ωB97M-V//r2SCAN+rVV10 gives the reaction Sn* + 4 F* + 2 HBr(g) → Sn vacancy + SnF2Br2(g) + 2 HF(g) at a top Sn atom (originally bonded to 6 F) on SnF4(001) surface (lateral cell area of 1.65 nm²) (remark: r2SCAN+rVV10 missed its lab check on which materials etch) an overall reaction energy, normalized per atom removed of 3.09 eV.
HISS gives an interface-adjacent H interstitial in the Al2O3/In0.5Ga0.5As(110) heterostructure (0.3 Å into the amorphous Al2O3 from interface 2, the lower (110) face of In0.5Ga0.5As against Al2O3, bonded to 1 As at charge +1, bonded to 1 As at charge -1, Fermi level at the VBM of In0.5Ga0.5As, against H2 molecules) (remark: one site in one model; includes a wider rearrangement of the stack; not checked against measurements) an E_form(q = -1) of 1.39 eV.